- CaGe, (001) film, about 8 Å thick: r²SCAN electron work function 3.6 eV
- W3S4Se2 [Cm], sheet, 2 layers: PBE+D3(BJ) (remark: doubtful) E_vac − E_CBM 4.4 eV